Computed values

adsorbed oxygen on a single-layer Pb skin on Y(0001) by PET-MAD (a learned potential) => adsorption energy of oxygen at a coverage of 1/4 ML -6.94 eV, E_ads(O) from 1/4 to 1/2 ML -6.64 eV, E_ads(O) from 1/2 to 1 ML 2.30 eV, surface-normal vibrational wavenumber of O at 1/4 ML 243 cm-1